Computed values

| Formula | Symmetry | System | Theory | Remark | Result |
|---|---|---|---|---|---|
| MgGa<sub>2</sub>GeN<sub>4</sub> | No. 25 | - | HSE06 | - | calculated minimum direct energy gap 2.346 eV |
| CrTiSiC3 | P3m1 | - | PET-OMat-S (machine-learned potential) | - | heat of formation 0.1 eV per atom |
| Ge<sub>4</sub>SiC | No. 156 | -3% isotropic strain within the (0001) plane | r2SCAN | - | cell parameter a 3.611 Å; cell length c 9.366 Å; crystal density 5.191 g/cm^3; average nearest-neighbour interatomic distance 2.190 Å; shortest Ge nearest-neighbour distance 2.012 Å; longest Ge bond length in the first coordination shell 2.405 Å |
| Rh<sub>4</sub>NiAgZn<sub>6</sub> | No. 139 | - | MACE-MPA-0 (machine-learned potential) | - | K<sub>0</sub> 142 GPa |
| Ta<sub>3</sub>WS<sub>6</sub> | No. 146 | uniaxial [11-20] strain of +2.4%, laterally clamped | r2SCAN | - | average nearest-neighbour interatomic distance 2.440 Å; shortest S nearest-neighbour distance 2.411 Å; longest S bond length in the first coordination shell 2.565 Å |
| L12 Pt<sub>3</sub>Ag | No. 221 | +1% [110] uniaxial strain | r2SCAN | - | ⟨v<sub>F</sub>⟩ 4.318 10⁵ m/s; strain-induced change in total energy 0.848 meV per atom; stress along the uniaxial loading direction (positive for tension) 1.600 GPa |
| Sr<sub>2</sub>TiPtO<sub>6</sub> | No. 127 | - | MACE-MPA-0 (machine-learned potential) | - | heat of formation -2.5 eV per atom |
| Mg<sub>2</sub>AuCu<sub>3</sub> | No. 166 | - | PET-OMat-S (machine-learned potential) | without LO-TO splitting | highest Γ-point phonon frequency 291 cm⁻¹ |
| C2N2Se | Cmce | at 2 GPa | LDA | - | calculated band-gap energy 2.8 eV |
| Ni<sub>3</sub>Fe | No. 47 | - | HSE06 | - | heat of formation -0.2 eV per atom |
| Ru<sub>3</sub>PtAl<sub>4</sub> | No. 166 | +1.5% isotropic strain within the (0001) plane | PBEsol | - | calculated band-gap energy 0.0 eV |
| phenanthrene (C<sub>14</sub>H<sub>10</sub>) | - | under 3 GPa | r²SCAN+D4 | - | calculated minimum direct energy gap 2.713 eV |